Q: What does r²SCAN give for H interstitial in low-density amorphous InGaZnO4 (4.75 g/cm³) (hydroxyl O bridging Ga at 1.97 Å, In at 2.14 Å and Zn at 2.47 Å, 2.16 Å between H and the next-closest O, defect in the +1 state) (remark: a learned potential made the glass; this method's wavenumbers just missed their lab check)?
A: The harmonic O-H stretching frequency is 3452 1/cm, the bond length d(O-H) is 0.981 angstrom and the Bader charge on H is 0.62 e.